{"formula": "Ca2CoWO6", "sg": "R3", "xc": "r2SCAN+U", "⟨V_Bader⟩(Ca) [Å3]": 11.8, "⟨V_Bader⟩(Co) [Å3]": 8.9, "⟨V_Bader⟩(W) [Å3]": 8.4, "⟨V_Bader⟩(O) [Å3]": 12.9}
{"formula": "TlVAsI₆", "sg": "P312, No. 149", "xc": "r2SCAN+U+rVV10", "⟨V_Bader⟩(Tl) [Å3]": 32.6, "⟨V_Bader⟩(V) [Å3]": 13.3, "⟨V_Bader⟩(As) [Å3]": 18.5, "⟨V_Bader⟩(I) [Å3]": 46.5}
{"formula": "K₂NaSnAs₂ (potassium sodium tin arsenide)", "sg": "Ibam, No. 72", "xc": "r2SCAN+rVV10", "⟨V_Bader⟩(K) [Å3]": 24.5, "⟨V_Bader⟩(Na) [Å3]": 10.1, "⟨V_Bader⟩(Sn) [Å3]": 26.2, "⟨V_Bader⟩(As) [Å3]": 46.5}
{"formula": "W₃Rh₂Ir₃ intermetallic", "sg": "Immm, No. 71", "xc": "r2SCAN meta-GGA", "⟨V_Bader⟩(W) [Å3]": 13.0, "⟨V_Bader⟩(Rh) [Å3]": 14.3, "⟨V_Bader⟩(Ir) [Å3]": 16.4}